Computed values

germanium selenide, point defect Al$_\text{Ge}$ in a sheet, doped with 3.7% aluminum by HISS => calculated largest gap near E$_{F}$ 2.044 eV, calculated energy gap between occupied and unoccupied states 2.044 eV, net magnetic moment of the simulation cell (spin only) 1 μ_B, maximum spin magnetic moment on a single atom 0.257 μ_B
trirutile Ta$_{2}$VO$_{6}$, point defect Sn$_\text{V}$, on 1 of 4 sublattice sites by SCAN0 (remark: not the ground state) => calculated largest gap near E$_{F}$ 1.847 eV, calculated energy gap between occupied and unoccupied states 1.847 eV, net magnetic moment of the simulation cell (spin only) 9 μ_B, maximum spin magnetic moment on a single atom 2.608 μ_B